With r²SCAN on r²SCAN+rVV10 geometries, we obtain for a substrate-free ZrO2 film 6 cation layers thick, cut parallel to the (101) plane of the tetragonal P42/nmc crystal (indexed on a 3.6 × 3.6 × 5.2 Å cell, with 2 H2O taken up on each face, doped with 1 Sr for Zr and 1 O vacancy per 45 Å² cell, dopants in the middle layers) (remark: not checked against measurements; includes a rearrangement of a face; sensitive to the arrangement of H) a doping-induced change in vacuum-level offset (absolute value) of 0.13 eV.
With LDA on r²SCAN+rVV10 geometries, we obtain for a free-standing (-111) slab of monoclinic (P21/c) ZrO2 with 6 cation layers (with 2 H2O taken up on each face, doped with 2 Gd for Zr and 1 O vacancy per 44 Å² cell, dopants in the middle layers) (remark: not checked against measurements; sensitive to the arrangement of H) a doping-induced change in vacuum-level offset (absolute value) of 0.43 eV.
Calculations on a free-standing (-111) slab of monoclinic (P21/c) HfO2 with 6 cation layers (with 2 H2O taken up on each face, doped with 1 Ti for Hf per 44 Å² cell, dopants in the middle layers) with r²SCAN+rVV10 (remark: not checked against measurements; sensitive to the arrangement of H) yield a doping-induced change in vacuum-level offset (absolute value) of 0.10 eV.